First-principles data

| formula | symmetry | system | functional | remark | result | experimental value |
|---|---|---|---|---|---|---|
| ordered K0.25Na0.75H | No. 221 | - | DFT-PBE | - | calculated energy band gap 2.96 eV | - |
| GaScO3 | No. 155 | neutral gallium vacancy defect (v_{Ga}), supercell of 40 atoms | DFT-PBEsol | - | mean outward displacement of first-shell atoms from the defect site 0.227 Å; maximum host-atom displacement 0.281 Å | - |
| Ni2AuSn | Cmcm | - | PET-OMat-S (machine-learned potential) | - | formation enthalpy -0.12 eV/atom | - |
| GaS | - | substitutional germanium on the gallium site (Ge_{Ga}) in a sheet, site fraction 1/18 | DFT-PBEsol | - | lattice parameter a 3.581 Å; separation of the outermost nuclei along the surface normal 4.657 Å; average distance from the dopant site to its 4 nearest neighbors 2.436 Å; ΔA_atom/A_atom 0.752 % | - |
| VF4 | - | substitutional scandium on the vanadium site (Sc_{V}) in a sheet, site fraction 1/4 | DFT-r2SCAN | - | total magnetic moment per cell 2 μB; largest local magnetic moment (spin contribution) 0.841 μB | - |
| In2GaAlP4 | P-4m2 | - | mBJ | - | calculated widest gap in the density of states around EF 2.231 eV; calculated ε(lowest unoccupied) − ε(highest occupied) 2.231 eV | Al0.25Ga0.25In0.5P (alloy, F-43m): band gap 2.25 eV (disordered alloy, at direct-indirect crossover composition) |
| CoPtSi2 | No. 26 | (010) face, film 11.8 angstroms in thickness | DFT (LDA) | doubtful: it includes the strain energy of another functional's geometry | surface energy 2.59 J/m2 | - |
| orthorhombic Cu2GeSe3 | - | (100) face, film 8.0 angstroms in thickness | DFT-PBE | doubtful | density of states within about 0.2 eV of the Fermi energy 0.159 states/eV per atom | - |